Computed values

Task: estimate the r²SCAN+rVV10 result for substitutional selenium on the sulfur site (Se_S) (next to 3 Cd) in PbCd3S4 (Cm, #8) (1 out of 16) (remark: doubtful: it includes the strain energy of another functional's geometry).
Answer: substitution energy 0.31 eV

Task: estimate the EAM (force field) result for Fe2CoPd3 (P4/mmm).
Answer: shear modulus (Hill average) 57.72 GPa, Young's modulus (Hill average) 156.5 GPa, elastic constant C11 276.6 GPa, elastic constant C12 110.2 GPa, elastic constant C13 161.4 GPa and elastic constant C33 206.9 GPa

Task: estimate the r2SCAN meta-GGA result for the (001) Ti2VGe6 surface (C222, #21) (6.7-Å-thick slab).
Answer: surface energy 1.60 J/m2

Task: estimate the r²SCAN+rVV10 result for the (100) Ta2Co surface (I4/mcm, #140) (12.1-Å-thick slab).
Answer: surface energy 3.50 J/m2

Q: What does r2SCAN meta-GGA give for a neutral Cd vacancy in CdHg3Se3Te (R3m) (32-atom cell, from the pure elements) (remark: doubtful)?
A: The formation energy is 2.68 eV.

Task: estimate the HSE06 hybrid DFT result for Cu4SiGeTe6 (Cm).
Answer: density of states within about 0.4 eV of the Fermi level 0.086 states/eV per atom and energy of mixing from Cu2GeTe3 and Cu2SiTe3 in the Imm2 structure -0.205 meV/atom

Task: estimate the r2SCAN meta-GGA result for Fe4CoNi11 (C2/m).
Answer: density of states within about 0.4 eV of the Fermi level 0.557 states/eV per atom, spin polarisation near the Fermi level -52.98 % and largest spin moment on one atom 3.195 μB

Q: What does GW (G0W0 from PBEsol) give for substitutional chlorine on the fluorine site (Cl_F) in Sr3SeF3 (R-3, #148) (1 out of 12)?
A: The theoretical widest gap near the Fermi level is 2.221 eV and the theoretical gap between filled and empty levels is 1.871 eV.